compound	space group	case	functional	remark	result
rock salt InP	Fm-3m	calcium atom occupying an indium lattice site, 1-in-16 replacement	r²SCAN	-	DOS within ~0.4 eV of E_F 0.466 states/eV per atom
Zr2Mo2C3	R3m	-	r²SCAN	-	DOS within ~0.4 eV of E_F 0.520 states/eV per atom
Nb5Te	Cmmm	neutral niobium vacancy (site 3 of 3), 24-atom supercell	GGA-PBEsol	-	DOS within ~0.4 eV of E_F 0.887 states/eV per atom
MoNbAs3	C2/m	-	HSE06	-	DOS within ~0.4 eV of E_F 0.345 states/eV per atom
Mo3Al2C	P4132	-	rev-vdW-DF2	-	DOS within ~0.4 eV of E_F 0.665 states/eV per atom
Ti4Ta4W3	C2/m	-	HSE06	-	DOS within ~0.4 eV of E_F 0.757 states/eV per atom
ZrV2N	P4/nmm	-	r²SCAN	-	DOS within ~0.4 eV of E_F 0.795 states/eV per atom
Nb2Mo16C9	Cm	distant dopant pair	r2SCAN-L	-	DOS within ~0.4 eV of E_F 0.617 states/eV per atom
Pd2Ag5	C2/c	-	HSE06	-	DOS within ~0.4 eV of E_F 0.221 states/eV per atom
TaWS2Se2	R3m	-	r2SCAN+D3(BJ)	doubtful: the average over energy may be far from the value at the Fermi level itself, and can even change the other way	DOS within ~0.4 eV of E_F 0.348 states/eV per atom
Ti6PtSn2	P-62m	-	HSE06	-	DOS within ~0.4 eV of E_F 0.686 states/eV per atom
BaAg3Te3	R-3	neutral Te vacancy, 28-atom cell	HSE06	-	DOS within ~0.4 eV of E_F 0.386 states/eV per atom
ZrRu3C	R-3m	-	r²SCAN	-	DOS within ~0.4 eV of E_F 0.310 states/eV per atom
FeGa	R-3m	cadmium atom occupying a gallium lattice site (site 1 of 3), 1-in-13 replacement	GGA-PBEsol	-	DOS within ~0.4 eV of E_F 0.743 states/eV per atom; spin polarisation near the Fermi level -33.78 %; net magnetic moment of the simulation cell (spin only) 24.35 μB; largest atomic spin magnetic moment 2.165 μB
Mo3Al8	C2/m	Ti substituting for Mo (12-fold site), 1 in 9	r²SCAN	-	DOS within ~0.4 eV of E_F 0.331 states/eV per atom
VCoPtPd	I-4m2	-	r2SCAN+rVV10	doubtful	DOS within ~0.4 eV of E_F 0.666 states/eV per atom; spin polarisation near the Fermi level -53.48 %; largest atomic spin magnetic moment 1.856 μB
NbNi17	Amm2	short dopant–dopant distance	GGA-PBEsol	-	DOS within ~0.4 eV of E_F 1.558 states/eV per atom; spin polarisation near the Fermi level -48.46 %; net magnetic moment of the simulation cell (spin only) 14.32 μB; largest atomic spin magnetic moment 0.632 μB; pair interaction energy E_int (negative values indicate attraction) 0.705 eV
Ca2PtAu	Amm2	neutral calcium vacancy (next to 3 Au and 4 Pt), 24-atom supercell	LDA	-	DOS within ~0.4 eV of E_F 0.337 states/eV per atom
Ti2Nb2CN3	P4mm	-	GGA-PBEsol	-	DOS within ~0.4 eV of E_F 0.427 states/eV per atom
FePt3Ni12	I4/mmm	neutral platinum vacancy (site 2 of 2), 32-atom supercell	r²SCAN	-	DOS within ~0.4 eV of E_F 0.934 states/eV per atom; spin polarisation near the Fermi level -66.74 %; net magnetic moment of the simulation cell (spin only) 26.63 μB; largest atomic spin magnetic moment 3.288 μB
Ti3Sn	Pm-3m	-	r2SCAN+D3(BJ)	-	DOS within ~0.4 eV of E_F 1.346 states/eV per atom
Sr2CoMoO6	I4/m	Ca substituting for Sr, 1 in 6	r²SCAN	not the ground state; doubtful: the run may have ended in a false, metastable or unconverged electronic or spin state	DOS within ~0.4 eV of E_F 0.182 states/eV per atom; spin polarisation near the Fermi level -96.89 %
Pt5Zn	P4/mmm	Pd substituting for Pt (site 2 of 3), 1 in 20	r²SCAN	-	DOS within ~0.4 eV of E_F 1.001 states/eV per atom
V2NiCu	P4/mmm	neutral vanadium-on-nickel antisite, 36-atom supercell	r²SCAN	-	DOS within ~0.4 eV of E_F 1.036 states/eV per atom